First-principles data

* InAl$_{2}$As$_{3}$ (Pmn2$_{1}$), (100)-oriented surface, 12.3 Å thick film: HSE06 ⟨d$_{NN}$⟩ 2.473 Å, height difference between the highest and lowest nuclei in the film 11.12 Å, minimum interatomic distance 2.420 Å
* Rb$_{2}$Te$_{5}$ (C2/m), (110)-oriented surface, 20.2 Å thick film: HSE06 ⟨d$_{NN}$⟩ 3.057 Å, height difference between the highest and lowest nuclei in the film 18.50 Å, minimum interatomic distance 2.747 Å
* LiGeBiTe$_{3}$ (P3m1), (11-20)-oriented surface, 4.3 Å thick film: HSE06 ⟨d$_{NN}$⟩ 2.780 Å, height difference between the highest and lowest nuclei in the film 2.347 Å, minimum interatomic distance 2.704 Å
* Sc5GeS5, (100) film, about 11 Å thick (on the ordered crystal's own axes), with Y for the outermost Sc: PBEsol ⟨d$_{NN}$⟩ 2.580 Å, thickness t measured between outermost atomic centres 9.816 Å, distance from a substituted site to the nearest host atom in the film 2.573 Å
* Mg$_{3}$Rh$_{2}$Zn$_{4}$ (C2/m), (001)-oriented surface, 7.7 Å thick film: r²SCAN ⟨d$_{NN}$⟩ 2.612 Å, height difference between the highest and lowest nuclei in the film 6.564 Å, minimum interatomic distance 2.604 Å
* SrP$_{2}$ (P2$_{1}$/c), (001)-oriented surface, 11.9 Å thick film: PBEsol ⟨d$_{NN}$⟩ 2.454 Å, height difference between the highest and lowest nuclei in the film 11.29 Å, minimum interatomic distance 2.115 Å
* Zr$_{6}$Ga$_{2}$Al (P-62m), (10-10)-oriented surface, 19.5 Å thick film: r²SCAN ⟨d$_{NN}$⟩ 2.827 Å, height difference between the highest and lowest nuclei in the film 17.76 Å, minimum interatomic distance 2.772 Å
* YAlSi (P-62m), (10-10)-oriented surface, 12.1 Å thick film: r²SCAN ⟨d$_{NN}$⟩ 2.688 Å, height difference between the highest and lowest nuclei in the film 10.92 Å, minimum interatomic distance 2.545 Å
* Sr$_{2}$RhGa$_{6}$, (10-10) thin film, about 10 Å thick, orientation given in the ordered crystal's axes, with tin in place of the outermost gallium: PBEsol ⟨d$_{NN}$⟩ 2.701 Å, thickness t measured between outermost atomic centres 9.097 Å, distance from a substituted site to the nearest host atom in the film 2.756 Å
* AuSb (Fm-3m), (110)-oriented surface, 8.0 Å thick film: r²SCAN ⟨d$_{NN}$⟩ 2.778 Å, height difference between the highest and lowest nuclei in the film 5.911 Å, minimum interatomic distance 2.736 Å
* Hf2S3 (R-3), (11-20) surface, 9.1 Å film: r²SCAN ⟨d$_{NN}$⟩ 2.489 Å, height difference between the highest and lowest nuclei in the film 8.976 Å, minimum interatomic distance 2.417 Å
* AgTlO$_{2}$ (R-3m), (11-20)-oriented surface, 3.4 Å thick film: r²SCAN ⟨d$_{NN}$⟩ 2.058 Å, height difference between the highest and lowest nuclei in the film 1.746 Å, minimum interatomic distance 2.055 Å
* MgPbSe2 (R3m), (11-20) surface, 6.0 Å film: HSE06 ⟨d$_{NN}$⟩ 2.659 Å, height difference between the highest and lowest nuclei in the film 4.739 Å, minimum interatomic distance 2.570 Å
* AgAlO$_{2}$ (I-42d), (110)-oriented surface, 5.2 Å thick film: HSE06 ⟨d$_{NN}$⟩ 1.819 Å, height difference between the highest and lowest nuclei in the film 4.245 Å, minimum interatomic distance 1.673 Å
* Li$_{2}$PtAl (F-43m), (110)-oriented surface, 10.6 Å thick film: r²SCAN ⟨d$_{NN}$⟩ 2.530 Å, height difference between the highest and lowest nuclei in the film 9.000 Å, minimum interatomic distance 2.448 Å
* ordered PdGe$_{0.5}$Si$_{0.5}$ (P4mm), (110)-oriented surface, 4.8 Å thick film: r²SCAN ⟨d$_{NN}$⟩ 2.474 Å, height difference between the highest and lowest nuclei in the film 2.570 Å, minimum interatomic distance 2.434 Å
* Cu$_{2}$GeSeTe$_{2}$ (Imm2), (100)-oriented surface, 8.5 Å thick film: r²SCAN ⟨d$_{NN}$⟩ 2.427 Å, height difference between the highest and lowest nuclei in the film 6.594 Å, minimum interatomic distance 2.341 Å
* Ag4CuAl3 (P2/m), (110) surface, 7.4 Å film: r²SCAN ⟨d$_{NN}$⟩ 2.606 Å, height difference between the highest and lowest nuclei in the film 5.096 Å, minimum interatomic distance 2.566 Å
* Hf$_{2}$AlC MAX phase (P6$_{3}$/mmc), (10-10)-oriented surface, 5.6 Å thick film: r²SCAN ⟨d$_{NN}$⟩ 2.348 Å, height difference between the highest and lowest nuclei in the film 5.423 Å, minimum interatomic distance 2.184 Å
* TiMoTaC$_{3}$ (C2/m), (010)-oriented surface, 13.9 Å thick film: r²SCAN ⟨d$_{NN}$⟩ 2.130 Å, height difference between the highest and lowest nuclei in the film 12.46 Å, minimum interatomic distance 2.040 Å
* ErSCl (Pmmn), 2D sheet, 1L: rVV10 ⟨d$_{NN}$⟩ 2.675 Å, thickness t measured between outermost atomic centres 5.852 Å, a-axis length 3.985 Å, b lattice parameter 5.354 Å
* Sr$_{6}$Pt$_{2}$Au (P-31m), (10-11)-oriented surface, 9.5 Å thick film: r²SCAN ⟨d$_{NN}$⟩ 2.975 Å, height difference between the highest and lowest nuclei in the film 8.404 Å, minimum interatomic distance 2.920 Å
* LaPtI (P-3m1), 2D sheet, 1L: HSE06+D3 ⟨d$_{NN}$⟩ 2.991 Å, thickness t measured between outermost atomic centres 8.249 Å, a-axis length 4.392 Å
* Sc6Sb5Se (C2/m), (010) surface, 12.2 Å film: r²SCAN ⟨d$_{NN}$⟩ 2.839 Å, height difference between the highest and lowest nuclei in the film 10.70 Å, minimum interatomic distance 2.677 Å
* CrAl (Imma), (110)-oriented surface, 3.7 Å thick film: PBEsol ⟨d$_{NN}$⟩ 2.356 Å, height difference between the highest and lowest nuclei in the film 3.009 Å, minimum interatomic distance 2.166 Å
* RbIF, (101) film, about 8 Å thick (on the ordered crystal's own axes), with K for the outermost Rb: PBEsol ⟨d$_{NN}$⟩ 2.537 Å, thickness t measured between outermost atomic centres 5.613 Å, distance from a substituted site to the nearest host atom in the film 2.474 Å
* V$_{2}$Pd$_{5}$ (C2/c), (001)-oriented surface, 10.5 Å thick film: r²SCAN ⟨d$_{NN}$⟩ 2.570 Å, height difference between the highest and lowest nuclei in the film 9.636 Å, minimum interatomic distance 2.490 Å
* TiVPtSe$_{6}$ (Cm), 2D sheet, 1L: rVV10 ⟨d$_{NN}$⟩ 2.500 Å, thickness t measured between outermost atomic centres 3.295 Å, a-axis length 3.587 Å, b lattice parameter 18.28 Å
* Pd$_{4}$CuAl$_{3}$ (P4/mmm), (110)-oriented surface, 10.7 Å thick film: r²SCAN ⟨d$_{NN}$⟩ 2.550 Å, height difference between the highest and lowest nuclei in the film 8.659 Å, minimum interatomic distance 2.468 Å
* Zr$_{2}$MoGe$_{2}$ (P4/mbm), (100)-oriented surface, 10.2 Å thick film: r²SCAN ⟨d$_{NN}$⟩ 2.660 Å, height difference between the highest and lowest nuclei in the film 9.077 Å, minimum interatomic distance 2.548 Å
* Cd$_{5}$ZnSe$_{6}$ (P31m), (10-10)-oriented surface, 19.1 Å thick film: r²SCAN ⟨d$_{NN}$⟩ 2.559 Å, height difference between the highest and lowest nuclei in the film 17.69 Å, minimum interatomic distance 2.428 Å
* 2H-YCuO$_{2}$, (11-20)-oriented surface, 7.0 Å thick film: HSE06 ⟨d$_{NN}$⟩ 1.895 Å, height difference between the highest and lowest nuclei in the film 5.171 Å, minimum interatomic distance 1.800 Å